- Pd2Te3 (R-3, No. 148): DFT-HSE06 (remark: doubtful: it includes the strain energy of another functional's geometry) formation energy from the elements -0.41 eV/atom
- BaLa2Co (P-3m1, No. 164): DFT-PBEsol density of states N(E) averaged over approximately EF ± 0.2 eV 1.054 states/eV per atom, avg. Fermi velocity vF 2.555 10⁵ m/s, arithmetic mean of the Voigt and Reuss shear moduli 9.75 GPa, polycrystalline Young's modulus (Hill) 25.52 GPa, C11 45.14 GPa, C12 19.73 GPa